tetragonal LaRu2GeP [I4mm], (100) surface, 4.1 Å thick film | PBEsol+DMFT | long-time d-shell moment in the paramagnet (maximum over sites): 0.174 μ_B | maximum equal-time d-shell moment: 1.488 μ_B | quasiparticle mass enhancement 1/Z: 1.185
Ni2AuZn [Pmmn] | PBEsol+DMFT | long-time d-shell moment in the paramagnet (maximum over sites): 0.186 μ_B | maximum equal-time d-shell moment: 0.967 μ_B | quasiparticle mass enhancement 1/Z: 1.767
cubic Mn3Pt [Pm-3m], (111) surface, 8.3 Å thick film | PBEsol+DMFT | long-time d-shell moment in the paramagnet (maximum over sites): 2.533 μ_B | maximum equal-time d-shell moment: 3.063 μ_B
cubic Mn3Ir [Pm-3m], (111) surface, 8.2 Å thick film | PBEsol+DMFT | long-time d-shell moment in the paramagnet (maximum over sites): 1.053 μ_B | maximum equal-time d-shell moment: 2.403 μ_B | quasiparticle mass enhancement 1/Z: 1.897
RuPb2 [I4/mcm] | PBEsol+DMFT | long-time d-shell moment in the paramagnet (maximum over sites): 0.210 μ_B | maximum equal-time d-shell moment: 1.501 μ_B | quasiparticle mass enhancement 1/Z: 1.219
FeCo2Ni [P3m1] | PBEsol+DMFT | long-time d-shell moment in the paramagnet (maximum over sites): 1.526 μ_B | maximum equal-time d-shell moment: 2.263 μ_B
Sc2NiAl4Si2, (001) film, about 9 Å thick (on the ordered crystal's own axes), with Lu for the outermost Sc | PBEsol+DMFT | long-time d-shell moment in the paramagnet (maximum over sites): 0.012 μ_B | maximum equal-time d-shell moment: 0.936 μ_B | quasiparticle mass enhancement 1/Z: 1.010
orthorhombic Sc2ZrCoCu2Al3 [Amm2] | PBEsol+DMFT | long-time d-shell moment in the paramagnet (maximum over sites): 0.173 μ_B | maximum equal-time d-shell moment: 1.399 μ_B | quasiparticle mass enhancement 1/Z: 1.070
monoclinic Nb5Cu [P2/m] | PBEsol+DMFT | long-time d-shell moment in the paramagnet (maximum over sites): 0.151 μ_B | maximum equal-time d-shell moment: 1.763 μ_B | quasiparticle mass enhancement 1/Z: 1.113
monoclinic Co17NiP9 [Cm] | PBEsol+DMFT | long-time d-shell moment in the paramagnet (maximum over sites): 0.484 μ_B | maximum equal-time d-shell moment: 1.464 μ_B
tetragonal Ba2CuZnO4 [P4/mmm] | PBEsol+DMFT | long-time d-shell moment in the paramagnet (maximum over sites): 0.578 μ_B | maximum equal-time d-shell moment: 0.876 μ_B
rhombohedral Pt3Cu4 [R3], Co on the Cu site (site 1 of 2), 1 of 16 replaced | PBEsol+DMFT | long-time d-shell moment in the paramagnet (maximum over sites): 1.594 μ_B | maximum equal-time d-shell moment: 1.878 μ_B
WAs2 [C2/m], Fe substituting for W, 1 in 12 | PBEsol+DMFT | long-time d-shell moment in the paramagnet (maximum over sites): 0.463 μ_B | maximum equal-time d-shell moment: 1.776 μ_B
A15 V3Pt [Pm-3n] | PBEsol+DMFT | long-time d-shell moment in the paramagnet (maximum over sites): 0.305 μ_B | maximum equal-time d-shell moment: 1.907 μ_B | quasiparticle mass enhancement 1/Z: 1.330
full-Heusler MnCo2Al, Sb on the Co site, 1 of 16 replaced | PBEsol+DMFT | long-time d-shell moment in the paramagnet (maximum over sites): 3.274 μ_B | maximum equal-time d-shell moment: 3.486 μ_B
Co2AlSi2 [P-3m1], Nb substituting for Al, 1 in 6 | PBEsol+DMFT | long-time d-shell moment in the paramagnet (maximum over sites): 0.053 μ_B | maximum equal-time d-shell moment: 1.680 μ_B
CoPdNi5 [R3m], (11-20) surface, 3.8 Å film | PBEsol+DMFT | long-time d-shell moment in the paramagnet (maximum over sites): 1.626 μ_B | maximum equal-time d-shell moment: 1.898 μ_B | quasiparticle mass enhancement 1/Z: 3.991
orthorhombic NiTi2O5 [Cmcm], P on the O site (next to 1 Ni and 3 Ti), 1 of 30 replaced | PBEsol+DMFT | long-time d-shell moment in the paramagnet (maximum over sites): 1.856 μ_B | maximum equal-time d-shell moment: 1.899 μ_B
orthorhombic Mo3Ga2B2 [Immm] | PBEsol+DMFT | long-time d-shell moment in the paramagnet (maximum over sites): 0.237 μ_B | maximum equal-time d-shell moment: 1.772 μ_B | quasiparticle mass enhancement 1/Z: 1.189
MnSe [P4/nmm], In substituting for Mn, 1 in 16 | PBEsol+DMFT | long-time d-shell moment in the paramagnet (maximum over sites): 4.116 μ_B | maximum equal-time d-shell moment: 4.197 μ_B
monoclinic NaHf2VF11 [C2/m], neutral vacant F site (site 1 of 5), 30-atom supercell | PBEsol+DMFT | long-time d-shell moment in the paramagnet (maximum over sites): 2.971 μ_B | maximum equal-time d-shell moment: 3.004 μ_B
ZrRuFeSn [F-43m], (110) surface, 6.7 Å film | PBEsol+DMFT | long-time d-shell moment in the paramagnet (maximum over sites): 1.845 μ_B | maximum equal-time d-shell moment: 2.341 μ_B | quasiparticle mass enhancement 1/Z: 2.637
orthorhombic FeNiB [Pnma] | PBEsol+DMFT | long-time d-shell moment in the paramagnet (maximum over sites): 1.480 μ_B | maximum equal-time d-shell moment: 2.171 μ_B
MnCoSe2 [P-4m2], sheet, 1 layer | PBEsol+DMFT | long-time d-shell moment in the paramagnet (maximum over sites): 2.692 μ_B | maximum equal-time d-shell moment: 3.179 μ_B